Simulation summary

Co2B in No. 140, +0.5% uniaxial strain along [110] / GGA-PBEsol / calculated VBM–CBM gap 0.0 eV [measured: unstrained Co2B (I4/mcm): band gap 0 eV (a metal, no gap)]
C4H7I2NTe2 in No. 9, +2.4% uniaxial strain along [001] / HSE / calculated VBM–CBM gap 2.8 eV
Hf2Si2CGe3 in No. 35 / r²SCAN / calculated VBM–CBM gap 0.0 eV
AlHf2NbO8 in I-4m2, -2.4% biaxial strain in the (001) plane, other dimensions held / HSE / calculated VBM–CBM gap 4.2 eV
BaPd3Ge in No. 74 / r2SCAN+rVV10 / calculated VBM–CBM gap 0.0 eV
Ca4HfPtO8 in No. 10 / AM05 / calculated VBM–CBM gap 1.3 eV
C3HClS3 in No. 14 / GW (G₀W₀@HSE06) / calculated VBM–CBM gap 4.3 eV
C16H28CuN2O2 in C2/c / r2SCAN+D4 / calculated VBM–CBM gap 1.3 eV
Cd5Zn3Se6Te2 in R3m / HSE / calculated VBM–CBM gap 0.6 eV
Mg4AuCu2Al in No. 12, +0.75% shear strain between [100] and [010] / HSE / calculated VBM–CBM gap 0.0 eV
Ta11Cr in No. 65, +1.6% biaxial strain in the (100) plane, other dimensions held / GGA-PBEsol / calculated VBM–CBM gap 0.0 eV
ReMo2PtSe8 in No. 10 / r2SCAN+rVV10 / calculated VBM–CBM gap 0.0 eV